{"formula": "CoNi₂Si₆", "sg": "Immm", "case": "-1.5% biaxial strain parallel to (001)", "xc": "DFT (LDA)", "lattice constant a [angstrom]": 3.704, "b-axis length [angstrom]": 5.242, "c lattice constant [angstrom]": 11.39, "theoretical density [g cm⁻³]": 5.178, "average nearest-neighbor distance [angstrom]": 2.277, "shortest Co–X distance (X in the first shell) [angstrom]": 2.270}
{"formula": "ZrTiCo₂Bi₂", "sg": "P-4m2", "case": "fixed ZrTiCo₂Sb₂ cell", "xc": "HSE03", "calculated minimum direct band gap [eV]": 1.152}